First-principles data

crystal, space group, case, theory, result
CuMg2InS4, "I-42m, #121", Cu antisite on the Mg site (Cu_Mg), DD-RSH-CAM, (+1/0) donor level above the valence band 1.03 eV; donor ionization energy (+1/0) 2.30 eV; acceptor ionization energy (0/−1) 2.29 eV; (0/−1) acceptor level below the conduction band 1.04 eV
MgO, -, complex formed by a Li-on-Mg substitution and a Li-on-Mg substitution (Li_Mg–Li_Mg), r2SCAN meta-GGA, binding energy Eb (energy released on pairing) for Li_Mg[−1] + Li_Mg[−1] ⇌ (Li_Mg–Li_Mg)[−2] -0.49 eV
BaMo4O8(PO4)2, I-42m, "interstitial H, in the growth that favours it most", r²SCAN with HSE06 band edges, defect formation energy at the valence band maximum (q = +1) -0.52 eV; defect formation energy at the valence band maximum (q = 0) 1.55 eV; defect formation energy at the valence band maximum (q = -1) 4.44 eV
LaPd5(10-11) surface, "P6/mmm, #191", "top layer half a layer of Pd, then Pd and LaPd2", r2SCAN meta-GGA, work function φ 4.26 eV